Simulation summary

We ran LAK on r2SCAN geometries on an O atom (bonded to 2 In and 1 Ga; to 2 In, 1 Ga and 1 Zn without the defect; 2.91 Å from the defect) at interstitial H (charge -1; as H on metal; nearest metals Ga at 1.6 Å, In at 2.9 Å, Zn at 2.9 Å, In at 3.1 Å and Zn at 3.1 Å) in a-InGaZnO<sub>4</sub> at a low density of 4.75 g/cm³ (remark: such values missed their lab check; a learned potential made the glass; the structure isn't a minimum in HSE06; usually not the lowest form at this charge; includes a lasting rearrangement of the glass) and found that its nuclear quadrupole coupling constant C_Q of ¹⁷O is 4.19 MHz.